According to r2SCAN, Al on Si's site at the 90° Shockley partial in Si [Fd-3m] (Burgers vector 1/6⟨112⟩, line along ⟨110⟩, glide plane (111), core structure: glide set, with the double-period reconstruction, one defect per 15.4 Å of line) (remark: this method missed its lab check) has a defect–dislocation binding energy at E_F = E_V + 0.07 eV, positive for attraction of 0.49 eV and a defect–dislocation binding energy at E_F = E_V + 0.59 eV, positive for attraction of 0.49 eV.
At the r2SCAN level, C_As substitutional defect at a 30° Shockley partial with As core in GaAs [F-43m, #216] (Burgers vector 1/6⟨112⟩, line along ⟨110⟩, glide plane (111), core structure: glide set, with its core atoms paired along the line, one defect per 16.0 Å of line) (remark: this method missed its lab check in Si; includes the potential of a charged line, which depends on the cell) shows a binding energy to the dislocation in charge state -1 (positive = attractive) of 0.54 eV.
At the r²SCAN on PBEsol geometries level, nitrogen interstitial at an edge dislocation with Burgers vector b = 1/2⟨110⟩ in Cu [Fm-3m, #225] (1/2⟨110⟩(111) slip system, dislocation line along ⟨112⟩, one defect every 8.7 Å along the dislocation) (remark: this method missed its lab check) shows a dislocation binding energy E_b (E_b > 0 means attraction) of 0.45 eV.
At the r2SCAN level, substitutional S on the N site at a pure-edge threading dislocation (b = a) in GaN [P63mc, #186] (Burgers vector 1/3⟨11-20⟩, line along [0001], glide plane (1-100), core structure: 5/7 ring, one defect per 10.4 Å of line) (remark: this method missed its lab check in Si) shows a binding energy to the dislocation in charge state +1 (positive = attractive) of 1.67 eV.